First-principles data

## clean Si₀.₇₅Ge₀.₂₅(001) surface with (2×1) periodicity, reaction SiH4(g) → SiH3* + H* (dissociative adsorption) at the two atoms of one dimer (bare Si and bare Si), 2.41 nm² cell
r²SCAN+rVV10 results
remark: not checked against measurements; one random arrangement of the alloy
ΔE_ads before reaction (negative if bound): -0.42 eV
ΔE_rxn from the separated reactants to the product: -2.22 eV

## Al3Ti (I4/mmm), W on Al's site, the 4d Al site, D022 structure
PBEsol + defect scattering theory results
remark: not checked against measurements
Δρ0,avg/c in the dilute limit: 45.6 μΩ cm per at.%

## quartz (silicon(IV) oxide) (P3₂21), complex formed by a P substitutional on Si and a vacancy on the Si sublattice, charge 0, spin 1/2, about C1 symmetry, nucleus: Si with 4 O at 1.61 to 1.62 Å, 3.11 Å from the atom with the most spin
r²SCAN on HSE06 geometries results
Voronoi spin population of the atom: 0.000 electrons

## Pca21-phase Hf₀.₅Zr₀.₅O₂ doped with 6.25% Al and 3.12% Si (cation-site basis) and containing 1.56% compensating O vacancies (O-site basis), stress-free, one quasi-random Zr15Hf14Al2SiO63 cell
GGA-PBEsol results
⟨ε^S⟩, static relative permittivity: 30.0
κ along the long axis a (static, fixed strain): 21.0
constant-strain static dielectric constant, b-axis component: 29.1
static dielectric constant along the polar c axis at fixed strain: 40.1

## transition state for the oxidative addition reaction RhCl(CO) + SiH₂Cl₂ → RhH(SiHCl₂)Cl(CO) in the gas phase, triplet path, step 2 of 2
ωB97X-D3(BJ) results
distance between the Si and H atoms whose bond is broken in the reaction: 3.53 Å
Mayer bond index of the Si-H bond that the reaction cleaves: 0.00
separation of the rhodium and silicon atoms between which the reaction forms a bond: 2.28 Å
Mayer bond order for the rhodium–silicon bond established in the course of the reaction: 0.97
separation of the rhodium and hydrogen atoms between which the reaction forms a bond: 1.67 Å
Mayer bond order for the rhodium–hydrogen bond established in the course of the reaction: 0.81

## gas-phase ion-pair formation e⁻ + GaCl2(OSiMe3) → GaCl(OSiMe3)⁺ (rearranged) + Cl⁻ + e⁻
r²SCAN-D4//ωB97X-D3(BJ) results
remark: not checked against measurements
thermochemical reaction threshold ΔE(0 K): 6.68 eV

## non-crystalline In–Ga–Zn oxide with [In]:[Ga]:[Zn] = 2:1:1, O atom (bonded to 1 In, 1 Ga and 1 Zn; 3.53 Å from the defect) at an O vacancy holding one H (charge -1; as H on metal; the missing O was bonded to 1 In, 1 Ga and 1 Zn; nearest metals In at 2.2 Å, In at 2.6 Å, Ga at 3.3 Å, Zn at 3.6 Å and Ga at 3.8 Å)
LAK on r²SCAN geometries results
remark: such values missed their lab check; a learned potential made the glass; it may ionize in a larger cell; metals trap two of the electrons, and in HSE06 such forms are almost never as stable as charge +1; includes a lasting rearrangement of the glass
¹⁷O NMR quadrupolar coupling parameter C_Q: 3.96 MHz

## the gas-phase reaction SiI3N(C(CH3)(NCH(CH3)2))(CH(CH3)2) → SiI2N(C(CH3)(NCH(CH3)2))(CH(CH3)2) + I
PBE0-D3(BJ) results
298 K enthalpy of reaction: 247.4 kJ mol⁻¹
entropy change of the reaction at 298 K and 1 bar: 148 J/(mol K)

## a-InGaZnO₄, Ga atom (bonded to 5 O at 1.90 to 2.01 Å), defect-free, quenched sample 4
r²SCAN with semicore states results
remark: such values missed their lab check; a learned potential made the glass; the sign means little, as η is near 1
C_Q (e²qQ/h) of ⁷¹Ga: 9.9 MHz

## InAs (F-43m) with Ge on 6.25% of the In sites (1.1×10²¹ cm⁻³), periodic array of neutral dopants, at the undoped r2SCAN+rVV10 lattice, no spin-orbit coupling
LAK on r²SCAN geometries results
remark: not checked against measurements
host-core-aligned shift of the valence band maximum (VBM) with doping: -0.063 eV
unfolded spectral weight of the valence band maximum: 98 %
VBM weight on Ge: 0.7 %
EC(doped) − EC(undoped) with the host cores aligned: -0.293 eV
conduction-band-edge spectral weight after doping: 89 %
Ge share of the CB edge: 6.2 %

## Mn at the coincidence interface between Ru(0001) and β-Si₃N₄(0001), one solute atom per 1.58 nm², matched at 25:3 surface cells, rotated by 30°, Si3N4 strained by 2.6% and 2.6%
RPBE results
remark: the same calculation in r2SCAN missed its lab check; an idealized interface, with no sites tried inside the Si3N4
free-surface minus interface segregation energy per solute atom (Rice-Wang, negative = embrittling), with the solute on the Ru fracture surface: 0.19 eV

## layered hexagonal (held flat) Al0.67Sc0.33N with Y on 8.33% of the cation sites, clamped to the wurtzite phase's (0001) plane at +2% biaxial strain, one quasi-random Al28Sc16Y4N48 cell
r²SCAN+rVV10 results
remark: not checked against measurements
a-axis lattice constant: 3.393 Å
unit-cell parameter c: 4.482 Å